Simulation summary

We ran Boltzmann equation in r2SCAN+U on Ag3 In2 O12 V3 (Ia-3d) (temperature: 300) and found that its orientation-averaged phonon thermal conductivity at T = 300 K from r²SCAN+U Boltzmann transport calculations is 1.10 W/(m K), its minimum over directions of the lattice thermal conductivity κ_l at 300 K from Boltzmann transport using r2SCAN with a Hubbard U correction is 1.10 W/(m K), its κ_L,max/κ_L,min at 300 K from the r²SCAN+U phonon BTE is 1.00 and its mode-averaged phonon linewidth normalized by frequency at 300 K in r2SCAN with a Hubbard U correction is 5.9 %. When Al1 O6 Sb1 Ti1 (P42nm) (temperature: 300) is calculated with Boltzmann equation in r2SCAN+U, the orientation-averaged phonon thermal conductivity at T = 300 K from r²SCAN+U Boltzmann transport calculations is 17.11 W/(m K), the minimum over directions of the lattice thermal conductivity κ_l at 300 K from Boltzmann transport using r2SCAN with a Hubbard U correction is 16.44 W/(m K), the κ_L,max/κ_L,min at 300 K from the r²SCAN+U phonon BTE is 1.12, the average phonon linewidth-to-frequency ratio at 300 K from the Boltzmann transport equation with r2SCAN+U is 1.19 % and the proportion of κ_lat due to intermode phonon tunnelling at 300 K (Boltzmann transport, r²SCAN+U) is 2.91 %. We ran Boltzmann equation in r2SCAN+U on Cu1 K1 O2 (Cmcm) (temperature: 300) and found that its orientation-averaged phonon thermal conductivity at T = 300 K from r²SCAN+U Boltzmann transport calculations is 6.26 W/(m K), its r2SCAN+U phonon thermal conductivity at 300 K in the direction of poorest heat conduction is 2.09 W/(m K), its lattice thermal conductivity anisotropy κ_max/κ_min at 300 K (r2SCAN+U) is 6.4, its mode-averaged phonon linewidth normalized by frequency at 300 K in r2SCAN with a Hubbard U correction is 2.5 % and its proportion of κ_lat due to intermode phonon tunnelling at 300 K (Boltzmann transport, r²SCAN+U) is 4.10 %. We ran Boltzmann equation in r2SCAN+U on Cr3 Cs1 Ni2 O12 Tl1 (P213) (temperature: 300) (remark: without scattering by spins) and found that its orientation-averaged phonon thermal conductivity at T = 300 K from r²SCAN+U Boltzmann transport calculations is 0.65 W/(m K), its minimum over directions of the lattice thermal conductivity κ_l at 300 K from Boltzmann transport using r2SCAN with a Hubbard U correction is 0.65 W/(m K) and its κ_L,max/κ_L,min at 300 K from the r²SCAN+U phonon BTE is 1.00. When Ni6 O8 Si1 (Fm-3m) (temperature: 300) is calculated with Boltzmann equation in r2SCAN+U (remark: without scattering by spins), the orientation-averaged phonon thermal conductivity at T = 300 K from r²SCAN+U Boltzmann transport calculations is 16.29 W/(m K), the r2SCAN+U phonon thermal conductivity at 300 K in the direction of poorest heat conduction is 16.3 W/(m K) and the κ_L,max/κ_L,min at 300 K from the r²SCAN+U phonon BTE is 1.00. We ran Boltzmann equation in r2SCAN+U on Cu2 O4 Sr1 (Fmmm) (temperature: 300) and found that its orientation-averaged phonon thermal conductivity at T = 300 K from r²SCAN+U Boltzmann transport calculations is 13.82 W/(m K), its r2SCAN+U phonon thermal conductivity at 300 K in the direction of poorest heat conduction is 4.83 W/(m K), its lattice thermal conductivity anisotropy κ_max/κ_min at 300 K (r2SCAN+U) is 6.4, its mode-averaged phonon linewidth normalized by frequency at 300 K in r2SCAN with a Hubbard U correction is 1.7 % and its proportion of κ_lat due to intermode phonon tunnelling at 300 K (Boltzmann transport, r²SCAN+U) is 2.00 %. We ran Boltzmann equation in r2SCAN+U on O11 Ti4 V2 (P-1) (temperature: 300) (remark: without scattering by spins) and found that its orientation-averaged phonon thermal conductivity at T = 300 K from r²SCAN+U Boltzmann transport calculations is 4.34 W/(m K), its minimum over directions of the lattice thermal conductivity κ_l at 300 K from Boltzmann transport using r2SCAN with a Hubbard U correction is 3.79 W/(m K) and its κ_L,max/κ_L,min at 300 K from the r²SCAN+U phonon BTE is 1.34. We ran Boltzmann equation in r2SCAN+U on Tl2Ni2(SO4)3 (P213) (temperature: 300) (remark: without scattering by spins) and found that its orientation-averaged phonon thermal conductivity at T = 300 K from r²SCAN+U Boltzmann transport calculations is 0.83 W/(m K), its minimum over directions of the lattice thermal conductivity κ_l at 300 K from Boltzmann transport using r2SCAN with a Hubbard U correction is 0.83 W/(m K) and its κ_L,max/κ_L,min at 300 K from the r²SCAN+U phonon BTE is 1.00. When Fe1 O2 Zn1 (P-4m2) (temperature: 300) is calculated with Boltzmann equation in r2SCAN+U (remark: without scattering by spins), the orientation-averaged phonon thermal conductivity at T = 300 K from r²SCAN+U Boltzmann transport calculations is 9.39 W/(m K), the minimum over directions of the lattice thermal conductivity κ_l at 300 K from Boltzmann transport using r2SCAN with a Hubbard U correction is 7.01 W/(m K) and the κ_L,max/κ_L,min at 300 K from the r²SCAN+U phonon BTE is 1.51. We ran Boltzmann equation in r2SCAN+U on ZnNiO2 (P4/mmm) (temperature: 300, grain: 20) (remark: without scattering by spins) and found that its orientation-averaged phonon thermal conductivity at T = 300 K from r²SCAN+U Boltzmann transport calculations is 19.80 W/(m K), its minimum over directions of the lattice thermal conductivity κ_l at 300 K from Boltzmann transport using r2SCAN with a Hubbard U correction is 18.64 W/(m K), its κ_L,max/κ_L,min at 300 K from the r²SCAN+U phonon BTE is 1.09 and its average κ_lat (r2SCAN+U, 300 K, grain size 20 nm) is 5.9 W/(m K). When Cu1 Na1 O2 (Cmcm) (temperature: 300) is calculated with Boltzmann equation in r2SCAN+U, the orientation-averaged phonon thermal conductivity at T = 300 K from r²SCAN+U Boltzmann transport calculations is 13.03 W/(m K), the r2SCAN+U phonon thermal conductivity at 300 K in the direction of poorest heat conduction is 4.12 W/(m K), the lattice thermal conductivity anisotropy κ_max/κ_min at 300 K (r2SCAN+U) is 7.4, the mode-averaged phonon linewidth normalized by frequency at 300 K in r2SCAN with a Hubbard U correction is 1.9 % and the proportion of κ_lat due to intermode phonon tunnelling at 300 K (Boltzmann transport, r²SCAN+U) is 3.95 %. We ran Boltzmann equation in r2SCAN+U on As3 Cu5 O12 (C2/c) (temperature: 300) (remark: without scattering by spins) and found that its orientation-averaged phonon thermal conductivity at T = 300 K from r²SCAN+U Boltzmann transport calculations is 2.03 W/(m K), its minimum over directions of the lattice thermal conductivity κ_l at 300 K from Boltzmann transport using r2SCAN with a Hubbard U correction is 0.94 W/(m K) and its κ_L,max/κ_L,min at 300 K from the r²SCAN+U phonon BTE is 3.19. When Ag1 Cu3 O2 (Cmce) (temperature: 300) is calculated with Boltzmann equation in r2SCAN+U, the orientation-averaged phonon thermal conductivity at T = 300 K from r²SCAN+U Boltzmann transport calculations is 1.45 W/(m K), the minimum over directions of the lattice thermal conductivity κ_l at 300 K from Boltzmann transport using r2SCAN with a Hubbard U correction is 1.28 W/(m K), the κ_L,max/κ_L,min at 300 K from the r²SCAN+U phonon BTE is 1.40, the average phonon linewidth-to-frequency ratio at 300 K from the Boltzmann transport equation with r2SCAN+U is 5.46 % and the proportion of κ_lat due to intermode phonon tunnelling at 300 K (Boltzmann transport, r²SCAN+U) is 16.70 %. When Mn2 O6 Ti1 (P-31m) (temperature: 300) is calculated with Boltzmann equation in r2SCAN+U (remark: without scattering by spins), the orientation-averaged phonon thermal conductivity at T = 300 K from r²SCAN+U Boltzmann transport calculations is 16.09 W/(m K), the minimum over directions of the lattice thermal conductivity κ_l at 300 K from Boltzmann transport using r2SCAN with a Hubbard U correction is 14.44 W/(m K) and the κ_L,max/κ_L,min at 300 K from the r²SCAN+U phonon BTE is 1.17. When Cd1 Ni4 O16 Pd2 Pt2 Zn3 (C2) (temperature: 300, grain: 50) is calculated with Boltzmann equation in r2SCAN+U (remark: without scattering by spins), the orientation-averaged phonon thermal conductivity at T = 300 K from r²SCAN+U Boltzmann transport calculations is 16.18 W/(m K), the minimum over directions of the lattice thermal conductivity κ_l at 300 K from Boltzmann transport using r2SCAN with a Hubbard U correction is 15.76 W/(m K), the κ_L,max/κ_L,min at 300 K from the r²SCAN+U phonon BTE is 1.05 and the average κ_lat (r2SCAN+U, 300 K, grain size 50 nm) is 4.3 W/(m K). When Mo1 O4 Pb1 (P21/c) (temperature: 300) is calculated with Boltzmann equation in r2SCAN+U, the orientation-averaged phonon thermal conductivity at T = 300 K from r²SCAN+U Boltzmann transport calculations is 0.71 W/(m K), the minimum over directions of the lattice thermal conductivity κ_l at 300 K from Boltzmann transport using r2SCAN with a Hubbard U correction is 0.54 W/(m K), the κ_L,max/κ_L,min at 300 K from the r²SCAN+U phonon BTE is 1.59, the mode-averaged phonon linewidth normalized by frequency at 300 K in r2SCAN with a Hubbard U correction is 6.6 % and the fraction of the lattice thermal conductivity from wave-like tunneling at 300 K in r2SCAN with a Hubbard U correction is 65 %. As measured, Mo1 O4 Pb1 (I41/a) has a thermal conductivity of 1.5 W/(m K) (same along a and c).